{"compound": "Cs2Ba2STe2", "space_group": "C2/m, No. 12", "method": "SCAN", "remark": "doubtful: it includes the strain energy of another functional's geometry", "formation energy from the elements [eV per atom]": -1.6}
{"compound": "ScCdGa", "space_group": "P-6m2", "method": "MACE-MPA-0 (machine-learned potential)", "formation energy from the elements [eV per atom]": -0.4}